Calculated properties

- Ca3CrN3 (Cmcm), (001) surface, ending in Ca3CrN3 over Ca3CrN3: r2SCAN meta-GGA calculated surface gap 0.45 eV
- MgAl2Te4 (I-4, No. 82), (100) face, outermost layer Te, subsurface half a plane of Te and MgAl2: r²SCAN+rVV10 calculated surface gap 1.58 eV
- AgMg2GaS4 (I-42m), (101) surface, ending in half a plane of Ag over S: r2SCAN meta-GGA calculated surface gap 2.27 eV
- Al(OH)2Br·2H2O (C2/c, No. 15), (010) face, outermost layer 2 H, subsurface 2 O: r²SCAN+rVV10 calculated surface gap 4.70 eV
- Sr2FeUO6 (P21/c, No. 14), (001) face, outermost layer half a plane of Sr2O2, subsurface 2 O: r²SCAN+U calculated surface gap 0.89 eV
- ReO2F3 (P21/c, No. 14), (001) face, outermost layer O, subsurface O and F: r²SCAN+rVV10 calculated surface gap 4.10 eV
- YOF (Pnma, No. 62), (100) face, outermost layer F, subsurface Y: r2SCAN meta-GGA calculated surface gap 4.57 eV
- Ba3In2P4 (C2/c), (110) surface, ending in Ba over P: r²SCAN+rVV10 calculated surface gap 1.48 eV
- Ba3As4 (Fdd2, No. 43), (010) face, outermost layer BaAs, subsurface BaAs2: r²SCAN+rVV10 calculated surface gap 0.51 eV
- NaMnGe2O6 (C2/c, No. 15), (11-1) face, outermost layer NaO, subsurface Ge: r²SCAN+U calculated surface gap 0.93 eV
- Bi2NiMnO6 (P21/c, No. 14), (10-1) face, outermost layer half a plane of O, subsurface half a plane of O, O, Bi2NiMn, O, 2 O, 2 O and O: r²SCAN+U calculated surface gap 1.10 eV
- SnGeTe2 (R-3m, No. 166), (10-11) face, outermost layer half a plane of Sn, subsurface Te: r²SCAN+rVV10 calculated surface gap 0.18 eV
- YPO4 (P21/c), (001) surface, ending in O over 2 O: r2SCAN meta-GGA calculated surface gap 5.73 eV
- C20H24N2O14Rb2 (P-1, No. 2), (010) face, outermost layer H, subsurface 2 H: r²SCAN+rVV10 calculated surface gap 1.74 eV
- Zn2SiO4 (I-42m), (101) surface, ending in O over Zn: r2SCAN meta-GGA calculated surface gap 3.29 eV
- MgNiO3 (R-3, No. 148), (10-14) face, outermost layer O, subsurface 2 O: r²SCAN+U calculated surface gap 0.74 eV
- Sr2BiIrO6 (R-3, No. 148), (0001) face, outermost layer half a plane of Bi, subsurface Sr: r2SCAN meta-GGA calculated surface gap 0.00 eV
- Ag2W2O7 (P-1, No. 2), (011) face, outermost layer Ag, subsurface O: r2SCAN meta-GGA calculated surface gap 1.81 eV
- Cd2Sn2As3P (C2, No. 5), (100) face, outermost layer half a plane of As, subsurface CdSn: r²SCAN+rVV10 calculated surface gap 0.18 eV
- beta-Ca3Al2N4, (100) face, outermost layer half a plane of Ca, subsurface CaN: r2SCAN meta-GGA calculated surface gap 1.19 eV
- NaNb3O8 (Ibam), (011) surface, ending in O over O: r2SCAN meta-GGA calculated surface gap 2.77 eV